Simulation summary

La2FeNiSi4 [Amm2] by r2SCAN => avg. Bader charge (La) 1.45 e, avg. Bader charge (Fe) -0.17 e, avg. Bader charge (Ni) -0.53 e, avg. Bader charge (Si) -0.55 e
NbGa2 [I4_1/amd, #141] by r2SCAN => avg. Bader charge (Nb) 0.74 e, avg. Bader charge (Ga) -0.37 e
Ba4CaCu2Cr4F28 [C2, #5] by r²SCAN+U => avg. Bader charge (Ba) 1.77 e, avg. Bader charge (Ca) 1.70 e, avg. Bader charge (Cu) 1.45 e, avg. Bader charge (Cr) 2.18 e, avg. Bader charge (F) -0.73 e
BaMgCu [I4/mmm] by r2SCAN => avg. Bader charge (Ba) 0.95 e, avg. Bader charge (Mg) 1.17 e, avg. Bader charge (Cu) -2.12 e
AgMnTe2 [Ibam] by r²SCAN+rVV10 => avg. Bader charge (Ag) 0.08 e, avg. Bader charge (Mn) 0.86 e, avg. Bader charge (Te) -0.47 e
C2H2BrN3 [Pbca] by r²SCAN+rVV10 => avg. Bader charge (C) 1.08 e, avg. Bader charge (H) 0.36 e, avg. Bader charge (N) -0.96 e, avg. Bader charge (Br) 0.01 e
Ti5MnAl2 [I4/mmm, #139] by r2SCAN => avg. Bader charge (Ti) 0.73 e, avg. Bader charge (Mn) -1.73 e, avg. Bader charge (Al) -0.95 e
K2YGaCl6 [R3] by r²SCAN+rVV10 => avg. Bader charge (K) 0.88 e, avg. Bader charge (Y) 2.17 e, avg. Bader charge (Ga) 0.77 e, avg. Bader charge (Cl) -0.78 e
Mg2RhAu5 [Pbam, #55] by r2SCAN => avg. Bader charge (Mg) 1.64 e, avg. Bader charge (Rh) -0.46 e, avg. Bader charge (Au) -0.56 e
Cu4AuZn5 [P4/mmm, #123] by r2SCAN => avg. Bader charge (Cu) -0.17 e, avg. Bader charge (Au) -0.60 e, avg. Bader charge (Zn) 0.25 e
Na6W6O19(SeO3)2 [C2, #5] by r2SCAN => avg. Bader charge (Na) 0.90 e, avg. Bader charge (W) 3.10 e, avg. Bader charge (Se) 2.08 e, avg. Bader charge (O) -1.13 e
C24H28O11S2 [C2, #5] by r²SCAN+rVV10 => avg. Bader charge (C) 0.22 e, avg. Bader charge (H) 0.07 e, avg. Bader charge (O) -1.26 e, avg. Bader charge (S) 3.27 e
YAgZn [P63/mmc] by r2SCAN => avg. Bader charge (Y) 1.66 e, avg. Bader charge (Ag) -1.15 e, avg. Bader charge (Zn) -0.52 e
GdMnSbO6 [P312, #149] by r²SCAN+U => avg. Bader charge (Gd) 2.30 e, avg. Bader charge (Mn) 2.03 e, avg. Bader charge (Sb) 3.06 e, avg. Bader charge (O) -1.23 e
SrLaMgZn [F-43m, #216] by r2SCAN => avg. Bader charge (Sr) 1.19 e, avg. Bader charge (La) 0.84 e, avg. Bader charge (Mg) -0.62 e, avg. Bader charge (Zn) -1.41 e
Ca3Ni2Sn7 [Cmmm, #65] by r2SCAN => avg. Bader charge (Ca) 1.38 e, avg. Bader charge (Ni) -0.61 e, avg. Bader charge (Sn) -0.42 e